| Formula | System | Method | Remark | ε(+2/0) − E_VBM, GaN [eV] |
|---|---|---|---|---|
| an N vacancy with added F near the interface of Si3N4 on the polar faces of GaN | 3.4 Å into the amorphous Si3N4 from interface 1, the Ga face, (0001), of GaN against Si3N4 | HISS | one site in one model; the same calculation in HSE06 missed its lab check | 2.52 |